First-principles data

With r2SCAN+rVV10//rev-vdW-DF2, we obtain for the dissociation of adsorbed MoO2Br2 into adsorbed MoO2Br and Br on the Cl-covered, Si-terminated Mo3Si(110) surface (7.4 Cl nm⁻²) (surface cell area 1.35 nm²) (remark: the same calculation in rev-vdW-DF2 missed its lab check on clean surfaces' barriers; the layer rearranges into a higher form than its reference, and a lower one may exist; the barrier may be far too high, as the top wasn't joined to the reactant; no saddle, as the path falls straight to the products) a peak energy of the proposed reaction pathway with respect to the adsorbed reactant of 0.65 eV and a highest energy on the proposed pathway, relative to the vapour-phase reactant of -0.84 eV.
Calculations on the surface reaction Ir(CH2CHCH2)3(ads) → Ir(CH2CHCH2)2(ads) + CH2CHCH2(ads) on NH-covered Ir(111) (5.6 NH per nm²) (surface cell area 1.61 nm²) with optB88-vdW//rev-vdW-DF2 (remark: the same calculation in rev-vdW-DF2 missed its lab check on clean surfaces' barriers; the layer has a lower arrangement that the search missed; the search may have missed a lower arrangement of the layer; no saddle, and the path may rise further) yield a peak energy of the proposed reaction pathway with respect to the adsorbed reactant of 0.89 eV.
Calculations on the transfer of one hydrogen atom from SiHCl3* to the surface, leaving SiCl3*, on Ni/Si-terminated NiSi(111) at an initial coverage of 7.8 Ni* per nm² (surface cell area 1.16 nm²) with rev-vdW-DF2 (remark: this method missed its lab check on clean surfaces' barriers; an adsorbed state may be short-lived; it may split as it lands; no saddle, as the path falls straight to the products) yield a peak energy of the proposed reaction pathway with respect to the adsorbed reactant of 0.11 eV.
Calculations on CH3CCH2(a) → CH3CCH(a) + H(a) on Ti5Si3(0001)-Si/Ti with r2SCAN+rVV10//rev-vdW-DF2 (remark: the same calculation in rev-vdW-DF2 missed its lab check; run without spin, with rev-vdW-DF2's change with spin added; the program warned about an electronic state; no saddle, as the path falls straight to the products) yield a peak energy of the proposed reaction pathway with respect to the adsorbed reactant of 0.10 eV.
With RPBE//rev-vdW-DF2, we obtain for the dissociation of adsorbed Si3H8 into adsorbed SiH3SiHSiH3 and H on the Br-covered, Si-terminated NbSi2(10-12) surface (6.5 Br nm⁻²) (surface cell area 1.53 nm²) (remark: the surface itself rearranges; an adsorbed state may be short-lived; the layer rearranges into a higher form than its reference, and a lower one may exist; the barrier may be far too high, as the top wasn't joined to the reactant; getting through the layer probably has a higher barrier; no saddle, as the path falls straight to the products; the reactant is unbound in this method, so this means little) a peak energy of the proposed reaction pathway with respect to the adsorbed reactant of 1.97 eV.
With optB88-vdW//rev-vdW-DF2, we obtain for the reaction RhF6* → RhF5* + F* on Rh(111) precovered with 9.9 O per nm² (1.01 nm² cell) (remark: the same calculation in rev-vdW-DF2 missed its lab check on clean surfaces' barriers; the layer rearranges into a higher form than its reference, and a lower one may exist; the barrier may be too high, as the path starts above the reactants' lowest state; the search may have missed a lower arrangement of the layer; no saddle was found on the path) a peak energy of the proposed reaction pathway with respect to the adsorbed reactant of 1.38 eV.
Calculations on Zn(C2H5)–acac bond cleavage in Zn(C2H5)(acac)*, leaving Zn(C2H5)* and acac*, on Co(0001) (acac: acetylacetonate) with optB88-vdW//rev-vdW-DF2 (remark: the same calculation in rev-vdW-DF2 missed its lab check; a bond is so stretched that an adsorbate may be little more than its pieces; the path may not begin at the reactant's pose; no saddle, as the path falls straight to the products; the top lies below the separated reactants or products) yield a peak energy of the proposed reaction pathway with respect to the adsorbed reactant of -0.09 eV.
With RPBE//rev-vdW-DF2, we obtain for SiH3N(CH3)2* → N(CH3)2* + SiH3* on C54-TiSi2(111) (Si-terminated) with 8.8 CH3/nm² preadsorbed (surface cell area 1.36 nm²) (remark: the surface itself rearranges; an adsorbed state may be short-lived; it may split as it lands; the barrier may be far too high, as the path may not begin at the reactant's lowest pose; the layer rearranges into a higher form than its reference, and a lower one may exist; may include a further rebuilding of the surface; the barrier may be far too high, as the top wasn't joined to the reactant; no saddle, as the path falls straight to the products; the reactant is unbound in this method, so this means little) a peak energy of the proposed reaction pathway with respect to the adsorbed reactant of 3.71 eV.
Calculations on the reaction Al(C2H5)3* → Al(C2H5)2* + C2H5* on Al-terminated γ-TiAl(110) precovered with 17.5 Al per nm² (1.37 nm² cell) with rev-vdW-DF2 (remark: this method missed its lab check on clean surfaces' barriers; no saddle was found on the path) yield a peak energy of the proposed reaction pathway with respect to the adsorbed reactant of 0.07 eV, a highest energy on the proposed pathway, relative to the vapour-phase reactant of -1.02 eV and a change in energy of the proposed path's highest point on going from the clean to the covered surface, both measured from the gas of 0.11 eV.
Calculations on the reaction Al(C2H5)2(EtCp)* → Al(C2H5)2* + (EtCp)* on Al-terminated RuAl(100) with RPBE//rev-vdW-DF2 (remark: an adsorbate's ring lies on the surface, and has nearly left its metal; no saddle, and the path may rise further) yield a peak energy of the proposed reaction pathway with respect to the adsorbed reactant of 0.00 eV.
Calculations on the reaction MoOF4* → MoF4* + O* on Mo(110) precovered with 10.7 F per nm² (1.12 nm² cell) with rev-vdW-DF2 (remark: this method missed its lab check on clean surfaces' barriers; the layer rearranges into a higher form than its reference, and a lower one may exist; an adsorbed state may be short-lived; the layer has a lower arrangement that the search missed; the barrier may be far too high, as the top wasn't joined to the reactant; no saddle, as the path falls straight to the products) yield a peak energy of the proposed reaction pathway with respect to the adsorbed reactant of 0.40 eV.
Calculations on SiH3CH3* → SiH2CH3* + H* on the Ni-terminated (100) surface of δ-Ni2Si (b < a < c setting) with 5.7 CO/nm² preadsorbed (surface cell area 1.05 nm²) with RPBE//rev-vdW-DF2 (remark: the layer rearranges into a higher form than its reference, and a lower one may exist; no saddle was found on the path; the top lies below the separated reactants or products) yield a peak energy of the proposed reaction pathway with respect to the adsorbed reactant of 0.07 eV, a maximum energy along the proposed path relative to the separately adsorbed products of -0.07 eV, a highest energy on the proposed pathway, relative to the vapour-phase reactant of -0.39 eV and a change in energy of the proposed path's highest point on going from the clean to the covered surface, both measured from the gas of 0.48 eV.
With r2SCAN+rVV10//rev-vdW-DF2, we obtain for the decomposition of adsorbed MoF6 to adsorbed MoF5 and adsorbed F on silicon-terminated tetragonal MoSi2(112) with 14.5 preadsorbed fluorine atoms per square nanometer (surface cell area 1.24 nm²) (remark: the same calculation in rev-vdW-DF2 missed its lab check on clean surfaces' barriers; the surface itself rearranges; the layer rearranges into a lower form than its reference; it may split as it lands; the layer has a lower arrangement that the search missed; counts from the reactant's rearranged layer; the top may be too high, as its layer is in a higher form than the reactant's; may include a further rebuilding of the surface; no saddle was found on the path; the top lies below the separated reactants or products) a peak energy of the proposed reaction pathway with respect to the adsorbed reactant of -0.33 eV.
With RPBE//rev-vdW-DF2, we obtain for the reaction cyclo[CH(O)CH2CH2CHCHCH2CH2CH]* → cyclo[C(O)CH2CH2CHCHCH2CH2CH]* + H* on Pt(111) (remark: the barrier may be far too high, as the top wasn't joined to the reactant; no saddle, as the path falls straight to the products) a peak energy of the proposed reaction pathway with respect to the adsorbed reactant of 0.24 eV.
With rev-vdW-DF2, we obtain for the reaction Ru(C6H6)(tmm)* → Ru(tmm)* + C6H6* on Ru(0001) precovered with 3.1 tmm per nm² (1.59 nm² cell, tmm: trimethylenemethane) (remark: this method missed its lab check on clean surfaces' barriers; no saddle, and the path may rise further) a peak energy of the proposed reaction pathway with respect to the adsorbed reactant of 4.58 eV and a highest energy on the proposed pathway, relative to the vapour-phase reactant of 4.04 eV.
With optB88-vdW//rev-vdW-DF2, we obtain for the reaction IrCl(CO)3* → IrCl(CO)2* + CO* on Si-terminated IrSi(011) (axes b < a < c) precovered with 7.6 I per nm² (surface cell area 1.57 nm²) (remark: the same calculation in rev-vdW-DF2 missed its lab check on clean surfaces' barriers; no saddle was found on the path) a peak energy of the proposed reaction pathway with respect to the adsorbed reactant of 0.70 eV and a highest energy on the proposed pathway, relative to the vapour-phase reactant of -0.05 eV.
Calculations on the reaction Al(C2H5)3* → Al(C2H5)2* + C2H5* on the Al/Co termination of CoAl(110) precovered by CH2CHCH2 at 2.2 per nm² (surface cell area 0.91 nm²) with r2SCAN+rVV10//rev-vdW-DF2 (remark: the same calculation in rev-vdW-DF2 missed its lab check on clean surfaces' barriers; an adsorbed state may be short-lived; no saddle, as the path falls straight to the products; the slab's lower magnetic state isn't used; the top lies below the separated reactants or products) yield a peak energy of the proposed reaction pathway with respect to the adsorbed reactant of -0.05 eV.
Calculations on the Al(CH3)2Cl* → Al(CH3)Cl* + CH3* step on Al-terminated Al3Ti(110) already holding 3.6 N(CH3)2* per nm² (surface cell area 1.4 nm²) with r2SCAN+rVV10//rev-vdW-DF2 (remark: the same calculation in rev-vdW-DF2 missed its lab check on clean surfaces' barriers; an adsorbed state may be short-lived; the layer rearranges into a higher form than its reference, and a lower one may exist; no saddle, as the path falls straight to the products) yield a peak energy of the proposed reaction pathway with respect to the adsorbed reactant of 0.12 eV.
With rev-vdW-DF2, we obtain for the elementary step MoF2* + * → MoF* + F* on Mo5Si3(110) with Si termination (remark: this method missed its lab check; no saddle, as the path falls straight to the products) a peak energy of the proposed reaction pathway with respect to the adsorbed reactant of 0.04 eV.
Calculations on the reaction Al(CH3)3* → Al(CH3)2* + CH3* on Al-terminated Al3Ta(110) precovered with 17.9 Ta per nm² (1.4 nm² cell) with rev-vdW-DF2 (remark: this method missed its lab check on clean surfaces' barriers; an adsorbed state may be short-lived; it may split as it lands; no saddle, as the path falls straight to the products) yield a peak energy of the proposed reaction pathway with respect to the adsorbed reactant of 0.22 eV.
Calculations on the elementary step Ta(CH3)3(NH2)Cl2(ad) → Ta(CH3)2(NH2)Cl2(ad) + CH3(ad) on ε-TaN(10-11) terminated by N atoms with optB88-vdW//rev-vdW-DF2 (remark: the same calculation in rev-vdW-DF2 missed its lab check; a bond is so stretched that an adsorbate may be little more than its pieces; a pose with a barely broken bond is lower; no saddle was found on the path; further bonds break past the saddle) yield a peak energy of the proposed reaction pathway with respect to the adsorbed reactant of 0.00 eV.